First-principles data

## bare TiN(100) versus amorphous SiO2 with 4.1 OH per nm², initial uptake of Mo(C6H6)2 after the inhibitor aniline (100 Pa; a layer with a one-molecule gap in each cell wherever it stays), precursor at 10 Pa
transition-state theory on r²SCAN+rVV10 (no better than guessing on published processes) results
remark: this method missed its lab check on sticking probabilities; first steps on ideal surfaces, not a film's selectivity; one patch of a glass that a learned potential made; the limits are for a further step that takes 1 s or no time; the slab has a lower form; this approach missed its lab check on selectivity; uptake on SiO2 may be too low; uptake on TiN(100) is rough
lower bound on log10 of the TiN(100):SiO₂ uptake-rate ratio at 150 °C: -2.8
lower bound on log10 of the TiN(100):SiO₂ uptake-rate ratio at 250 °C: -2.1
lower bound on log10 of the TiN(100):SiO₂ uptake-rate ratio at 350 °C: -1.7
upper limit of lg(R_TiN(100)/R_SiO₂) at T = 150 °C: 0.2
upper limit of lg(R_TiN(100)/R_SiO₂) at T = 250 °C: 2.8
upper limit of lg(R_TiN(100)/R_SiO₂) at T = 350 °C: 4.7